DFT results

[r2SCAN-D4/SMD//B3LYP-D4] aqueous cleavage of the B-N bond of B(OH)2-NHB(NH2)2 (a cluster model of boron nitride) by OH⁻, 3 extra explicit H2O, [etchant] = 1 M, associative pathway (remark: this method missed its lab check): Gibbs energy of the product complex relative to the separated reactants (25 °C) = -26.8 kJ/mol
[ωB97M-V/C-PCM//B3LYP-D4] Si-Si bond cleavage in Si(OH)₃-SiH₃ (a cluster model of silicon) by HF in aqueous solution, 4 extra explicit H2O, [etchant] = 1 M, associative pathway (remark: this method missed its lab check): Gibbs energy of the product complex relative to the separated reactants (25 °C) = -115.7 kJ/mol
[PBE0-D3(BJ)/SMD//B3LYP-D4] cleavage of the Si–O bond in the Ti silicate model cluster Si(OH)₃-OTi(OH)₃ by aqueous HF, 3 extra explicit H2O, [etchant] = 1 M, associative pathway (remark: this method missed its lab check; includes the metal's uptake of water; the metal may hold too few waters; forms with a further bridge, which can be much lower, were left out): Gibbs energy of the product complex relative to the separated reactants (25 °C) = 0.2 kJ/mol
[LC-ωPBE-D3(BJ)/SMD//B3LYP-D4] aqueous cleavage of the Si-O bond of SiF3-OSi(CH3)3 (a cluster model of a silylated oxide or low-k film) by HF, 3 extra explicit H2O, [etchant] = 1 M, associative pathway (remark: this method missed its lab check): Gibbs energy of the product complex relative to the separated reactants (25 °C) = 17.9 kJ/mol
[PBE0-D3(BJ)/SMD//B3LYP-D4] Si–O bond cleavage in Si(OH)₃-OGe(OH)₃ (a cluster model of SiGe oxide) by aqueous HF₂⁻, 3 extra explicit H2O, [etchant] = 1 M, associative pathway (remark: this method missed its lab check): Gibbs energy of the product complex relative to the separated reactants (25 °C) = -13.7 kJ/mol
[LC-ωPBE-D3(BJ)/SMD//B3LYP-D4] the aqueous cleavage of the Si-N bond of Si(OH)2F-NHSiH3 (a cluster model of silicon nitride) by HF, 3 further explicit waters, etchant at 1 mol/L, associative path (remark: this method missed its lab check): Gibbs energy of the product complex relative to the separated reactants (25 °C) = -36.0 kJ/mol
[ωB97M-V/SMD//B3LYP-D4] aqueous reaction Si(NH₂)₂F-NHSiH₃ + HF₂⁻ (Si–N scission, SiN_x cluster model), 4 extra explicit H2O, [etchant] = 1 M, associative pathway (remark: this method missed its lab check): Gibbs energy of the product complex relative to the separated reactants (25 °C) = -56.1 kJ/mol
[ωB97M-V/C-PCM//B3LYP-D4] aqueous cleavage of the Ga-O bond of [Ga(OH)3-OSi(OH)3]⁻ (a cluster model of a silicate of Ga) by HF with H3O⁺, 3 extra explicit H2O, [preassociated etchant] = 1 M, via initial coordination of the entering group to the metal (remark: this method missed its lab check; includes the metal's uptake of water; the metal may hold too few waters; forms with a further bridge, which can be much lower, were left out): Gibbs energy of the product complex relative to the separated reactants (25 °C) = -62.2 kJ/mol
[LC-ωPBE-D3(BJ)/SMD//B3LYP-D4] aqueous cleavage of the Si-Si bond of SiH(OH)-SiH2 in the ring SiH(OH)(SiH2)3 (a cluster model of amorphous silicon) by HF2⁻, 3 extra explicit H2O, [etchant] = 1 M, associative pathway (remark: this method missed its lab check): Gibbs energy of the product complex relative to the separated reactants (25 °C) = -134.8 kJ/mol
[ωB97M-V/C-PCM//B3LYP-D4] Si-N bond breaking in silicon nitride (modeled by the cluster Si(NHSiH₃)₂(OH)-NHSiH₃) by an aqueous etchant of HF plus H₃PO₄, 3 more waters included explicitly, 1 mol dm⁻³ etchant with its components already associated, proceeds associatively (remark: this method missed its lab check): Gibbs energy of the product complex relative to the separated reactants (25 °C) = -28.1 kJ/mol
[LC-ωPBE-D3(BJ)/SMD//B3LYP-D4] reaction Al(OH)₂(H₂O)-OAl(OH)₂(H₂O) + HO₂⁻ (aq, Al-O cleavage, anion O-O bond kept, Al₂O₃ cluster model), 1 M etchant, 3 more waters treated explicitly, bond from the metal to the incoming group forms first (remark: this method missed its lab check; includes the metal's uptake of water; the metal may hold too few waters; forms with a further bridge, which can be much lower, were left out): Gibbs energy of the product complex relative to the separated reactants (25 °C) = -27.3 kJ/mol
[LC-ωPBE-D3(BJ)/SMD//B3LYP-D4] HF₂⁻-mediated Si–O bond scission in the SiO₂ model cluster Si(OH)₃-OSiH₃ in water, 2 extra explicit H2O, [etchant] = 1 M, associative pathway (remark: this method missed its lab check): Gibbs energy of the product complex relative to the separated reactants (25 °C) = 11.1 kJ/mol
[DLPNO-CCSD(T)/CBS//B3LYP-D4 plus ωB97M-V/SMD solvation] hydrolysis of the Si–N bond in the SiBN cluster model Si(NH₂)₃-NHBH₂ by H2O in aqueous solution, in neat water with 3 additional explicit waters, associative route (remark: this method missed its lab check): Gibbs energy of the product complex relative to the separated reactants (25 °C) = -61.6 kJ/mol
[PBE0-D3(BJ)/SMD//B3LYP-D4] HF₂⁻-mediated Si–C bond scission in the SiCN model cluster Si(NH₂)₃-CH₂SiH₃ in water, 3 extra explicit H2O, [etchant] = 1 M, associative pathway (remark: this method missed its lab check): Gibbs energy of the product complex relative to the separated reactants (25 °C) = -92.8 kJ/mol
[ωB97M-V/SMD//B3LYP-D4] Si(NHSiH₃)(NH₂)₂-NHSiH₃ + H2O reaction in aqueous solution (Si–N cleavage, silicon nitride cluster model), in neat water with 3 additional explicit waters, associative route (remark: this method missed its lab check): Gibbs energy of the product complex relative to the separated reactants (25 °C) = -33.4 kJ/mol
[ωB97M-V/SMD//B3LYP-D4] aqueous cleavage of the In-O bond of [In(OH)3-OSi(OH)3]⁻ (a cluster model of a silicate of In) by F⁻, 1 M etchant, 3 more waters treated explicitly, bond from the metal to the incoming group forms first (remark: this method missed its lab check; continuum solvation is poor at so high a charge; includes the metal's uptake of water; the metal may hold too few waters; forms with a further bridge, which can be much lower, were left out): Gibbs energy of the product complex relative to the separated reactants (25 °C) = 21.4 kJ/mol
[PBE0-D3(BJ)/SMD//B3LYP-D4] the aqueous cleavage of the Si-N bond of Si(OH)3-N(SiH3)2 (a cluster model of silicon nitride) by HF with acetic acid, 3 further explicit waters, etchant at 1 mol/L, its parts already together, associative path (remark: this method missed its lab check): Gibbs energy of the product complex relative to the separated reactants (25 °C) = -26.4 kJ/mol
[ωB97M-V/C-PCM//B3LYP-D4] H₃O⁺-assisted cleavage of the Ge–O bond by HF in water for the Ge(OH)₃-OGeH₃ cluster model of GeO₂, 3 more waters included explicitly, 1 mol dm⁻³ etchant with its components already associated, proceeds associatively (remark: this method missed its lab check): Gibbs energy of the product complex relative to the separated reactants (25 °C) = 11.0 kJ/mol
[LC-ωPBE-D3(BJ)/SMD//B3LYP-D4] splitting of Zr(OH)₃-OZr(OH)₃ (model cluster for ZrO₂) at its Zr–O bond by the HF₂⁻ anion together with the NH₄⁺ cation in aqueous medium, 3 extra explicit H2O, [preassociated etchant] = 1 M, via initial coordination of the entering group to the metal (remark: this method missed its lab check; includes the metal's uptake of water; the metal may hold too few waters; forms with a further bridge, which can be much lower, were left out): Gibbs energy of the product complex relative to the separated reactants (25 °C) = -99.9 kJ/mol
[ωB97M-V/SMD//B3LYP-D4] the aqueous cleavage of the Ti-O bond of Ti(OH)3-OTi(OH)3 (a cluster model of TiO2) by HF with H3O⁺, 3 further explicit waters, etchant at 1 mol/L, its parts already together, a path on which the metal first binds the new group (remark: this method missed its lab check; includes the metal's uptake of water; the metal may hold too few waters; forms with a further bridge, which can be much lower, were left out): Gibbs energy of the product complex relative to the separated reactants (25 °C) = -38.2 kJ/mol
[LC-ωPBE-D3(BJ)/SMD//B3LYP-D4] aqueous-phase Si–N bond breaking by H₃PO₄ in silicon nitride modeled by the Si(NH₂)(OH)₂-NH₂ cluster, 3 extra explicit H2O, [etchant] = 1 M, associative pathway (remark: this method missed its lab check): Gibbs energy of the product complex relative to the separated reactants (25 °C) = -105.2 kJ/mol
[r2SCAN-D4/SMD//B3LYP-D4] Si-O cleavage by aqueous HF/HCl in a SiF₃-OSiH₃ cluster representing SiO₂, 3 more waters included explicitly, 1 mol dm⁻³ etchant with its components already associated, proceeds associatively (remark: this method missed its lab check): Gibbs energy of the product complex relative to the separated reactants (25 °C) = 25.4 kJ/mol
[r2SCAN-D4/SMD//B3LYP-D4] the aqueous cleavage of the Ge-O bond of Ge(GeH3)3-OH (a cluster model of germanium) by HF2⁻, 3 further explicit waters, etchant at 1 mol/L, associative path (remark: this method missed its lab check): Gibbs energy of the product complex relative to the separated reactants (25 °C) = 9.1 kJ/mol
[ωB97M-V/C-PCM//B3LYP-D4] Zr-N scission by HF₂⁻ at an oxidized Zr nitride surface (aqueous, cluster model Zr(OH)₃-NH₂), 1 M etchant, 3 more waters treated explicitly, bond from the metal to the incoming group forms first (remark: this method missed its lab check; includes the metal's uptake of water; the metal may hold too few waters): Gibbs energy of the product complex relative to the separated reactants (25 °C) = -187.0 kJ/mol